Calculated properties

Mg$_{5}$ZnTeS$_{2}$Se$_{3}$ (P1) by AM05 → energy of mixing from Mg5ZnS3Se3 and Mg5ZnTe3Se3 in the R3 structure 1.232 meV/atom